Compound	System	Theory	Remark	Result
bare monoclinic HfO2(-111)	ordered monolayer of the thiol C11H25NS (R-SH → RS* + H*, R = 11-aminoundecyl, H* on a surface anion), 4.58 molecules per nm², 2 per cell	rev-vdW-DF2	protons moved, so the layer isn't quite the equation's product	number of gauche defects in the chains 0 per cell; average number of bonds between adsorbate and surface, Nb 1 per molecule; mean bond length between adsorbate S and surface Hf 2.75 Å
clean copper (111) surface	ordered monolayer of the phosphonic acid C8H19O3P (R-PO(OH)2 → RPO3* + H2, R = octyl), molecules packed at 5.21 per nm², 2 to a cell	rev-vdW-DF2	includes a rearrangement of the surface	number of gauche defects in the chains 0 per cell; average number of bonds between adsorbate and surface, Nb 5 per molecule; mean bond length between adsorbate O and surface Cu 2.03 Å